| formula | symmetry | system | method | remark | result |
|---|---|---|---|---|---|
| monoclinic ZrO₂ | P2₁/c | N_O–N_O complex, charge +2, spin 1, on the O site with 3 Zr at a mean 2.09 Å and the O site with 3 Zr at a mean 2.09 Å, about C1 symmetry, nucleus: Zr with 6 O at 2.07 to 2.26 Å and 1 N at 2.28 Å, 2.28 Å from the atom with the most spin | PBEsol on HSE06 geometries | the ground state is unsure | e²qQ/h (⁹¹Zr) 25.9 MHz; Voronoi spin population of the atom 0.044 electrons |
| HfZrO4 | Pc | Sc on Hf's site next to Ti on Hf's site, polar orthorhombic phase, Hf and Zr in alternate (001) planes, charge 0, spin 1/2, about C1 symmetry, nucleus: Zr with 7 O at 2.03 to 2.26 Å, 3.16 Å from the atom with the most spin | r2SCAN on HSE06 geometries | not checked against measurements; a lower, rearranged state exists | e²qQ/h (⁹¹Zr) -35.4 MHz |